Computed values

Within PBEsol with spin–orbit coupling + Landauer transport, the bcc W(110) / 3.5 Cl atoms per nm² / bcc W(110) junction (listed from the bottom up, close-packed rows parallel) (remark: the same calculation in r2SCAN missed its lab check on sharp joins of pure metals; an idealized interface; a lower structure may exist) is found to have an ASR (area-specific resistance) of 0.999 fΩ m², a mean electron reflectivity of 42.7 % and a Landauer–Büttiker conductance per unit area of 0.4277 ×10¹⁵ S/m².
gaseous RuF(CO) (name: carbonylfluororuthenium) was studied in ωB97M-V//ωB97X-D3(BJ) (remark: the doublet is spin-contaminated, so the true gap may differ much), where its ΔE$_{el}$(quartet → doublet) equals 0.26 eV.